Compound	Space group	Functional	Result
Ta₃V₃Sn₂ intermetallic	R32, No. 155	r2SCAN meta-GGA	resistivity times mean free path along worst axis 24.5 ×10⁻¹⁶ Ω m²
cesium copper manganese selenide (CsCu₃MnSe₄)	P2₁/m, No. 11	r2SCAN meta-GGA	resistivity times mean free path along worst axis 210 ×10⁻¹⁶ Ω m²; spin polarisation of current 99 %
NiCu3	Imm2	r2SCAN meta-GGA	resistivity times mean free path along worst axis 8.57 ×10⁻¹⁶ Ω m²
YAgGa	Imm2	r2SCAN meta-GGA	resistivity times mean free path along worst axis 29.5 ×10⁻¹⁶ Ω m²